DFT results

## hexagonal WTi3C4 in P-6m2, no. 187
DFT (PBEsol) results
N(E) within ~0.2 eV of EF: 0.904 states/eV per atom

## tetragonal PdCuIn2 in P4/mmm, no. 123
HISS results
N(E) within ~0.2 eV of EF: 0.226 states/eV per atom
⟨vF⟩: 11.37 10⁵ m/s

## trigonal Cu3Ir4Ga2 in P-3m1, no. 164
HISS results
N(E) within ~0.2 eV of EF: 0.368 states/eV per atom

## tetragonal Ti5Pt3 in P-4m2, no. 115
LDA (VWN) results
N(E) within ~0.2 eV of EF: 0.791 states/eV per atom

## monoclinic Ta2Se3 in P2_1/m, no. 11, biaxially strained by -1.2% in the (100) plane
mBEEF results
N(E) within ~0.2 eV of EF: 0.385 states/eV per atom

## Ba2Zn2SiPb in P-6m2, +1.5% shear strain between [1-100] and [11-20]
hybrid DFT (HSE06) results
N(E) within ~0.2 eV of EF: 0.236 states/eV per atom
strain energy per atom: 0.694 meV/atom
shear stress σs: 0.453 GPa

## rock-salt ZrN in Fm-3m, +2.25% shear strain between [001] and [110]
hybrid DFT (HSE06) results
N(E) within ~0.2 eV of EF: 0.277 states/eV per atom
⟨vF⟩: 11.83 10⁵ m/s
strain energy per atom: 1.749 meV/atom
shear stress σs: 2.519 GPa

## hexagonal Ni2Cu3Al3 in P-62m, no. 189
optB88-vdW results
N(E) within ~0.2 eV of EF: 0.298 states/eV per atom

## rhombohedral VW2N3 in R32, no. 155
DFT (PBEsol) results
N(E) within ~0.2 eV of EF: 0.509 states/eV per atom
GH: 235.9 GPa
modulus of elasticity (Hill average): 590.1 GPa
C11: 706.6 GPa
C12: 200.1 GPa
C13: 225.2 GPa

## tetragonal SrAu2Si2 in I4/mmm, no. 139, with the lattice vectors of SrCu2Si2
HSE12s results
N(E) within ~0.2 eV of EF: 0.219 states/eV per atom

## hexagonal zirconium monotelluride in P-6m2, no. 187, -0.75% strain applied along the [11-20] axis
WC results
N(E) within ~0.2 eV of EF: 0.166 states/eV per atom
⟨vF⟩: 2.585 10⁵ m/s
strain energy per atom: 0.415 meV/atom
σ (uniaxial, tension positive): -0.815 GPa

## MgAl3 in Pm-3m
HISS+SOC results
N(E) within ~0.2 eV of EF: 0.263 states/eV per atom

## omega-columbium
r2SCAN+SOC results
N(E) within ~0.2 eV of EF: 0.944 states/eV per atom
⟨vF⟩: 4.680 10⁵ m/s

## Zr2AlC MAX phase
r2SCAN+SOC results
N(E) within ~0.2 eV of EF: 0.304 states/eV per atom

## cubic FeRhCoSi in F-43m, no. 216, -1% strain applied along the [001] axis
DFT (r2SCAN) results
N(E) within ~0.2 eV of EF: 0.632 states/eV per atom
⟨vF⟩: 3.623 10⁵ m/s
spin polarisation in the vicinity of the Fermi level: -50.99 %
largest local magnetic moment (spin contribution): 3.259 μ_B
strain energy per atom: 0.459 meV/atom
σ (uniaxial, tension positive): -1.372 GPa

## Hf3TiGe2 in Fmm2
OFR2 results
N(E) within ~0.2 eV of EF: 0.396 states/eV per atom

## orthorhombic HfTaAl in Ima2, no. 46
DFT (PBEsol) results
N(E) within ~0.2 eV of EF: 0.487 states/eV per atom
GH: 76.64 GPa
modulus of elasticity (Hill average): 196.5 GPa
direction-averaged ωp: 2.932 eV
ρ × λ (directional average): 22.40 10⁻¹⁶ Ω m²
Poisson's ratio (Voigt–Reuss–Hill average): 0.282

## Zn5Ag in P4/mmm, on the lattice of Au5Ag
optB88-vdW results
N(E) within ~0.2 eV of EF: 0.342 states/eV per atom

## tetragonal HfPd6Zn in P4/mmm, no. 123, biaxially strained by +0.75% in the (001) plane
DFT (PBEsol) results
N(E) within ~0.2 eV of EF: 0.816 states/eV per atom
strain energy per atom: 0.831 meV/atom
average in-plane normal stress (+ tensile, − compressive): 1.185 GPa

## tetragonal MnFe2Pd3 in P4/mmm, no. 123, with the lattice vectors of MnFe2Co3
LDA (VWN) results
N(E) within ~0.2 eV of EF: 1.432 states/eV per atom
spin polarisation in the vicinity of the Fermi level: -48.75 %
largest local magnetic moment (spin contribution): 3.132 μ_B

## cubic CdLu3N in Pm-3m, no. 221
PBEsol+SOC results
N(E) within ~0.2 eV of EF: 0.815 states/eV per atom

## Al2B3As3Sb2 in Imm2, at 8 GPa
MS1 results
remark: doubtful: the result may owe much to the strain of another method's geometry
N(E) within ~0.2 eV of EF: 0.163 states/eV per atom

## orthorhombic TaCuAl in Imma, no. 74
hybrid DFT (HSE06) results
N(E) within ~0.2 eV of EF: 0.399 states/eV per atom

## tetragonal barium metaantimonate in P4/mmm, no. 123
DFT (r2SCAN) results
N(E) within ~0.2 eV of EF: 0.190 states/eV per atom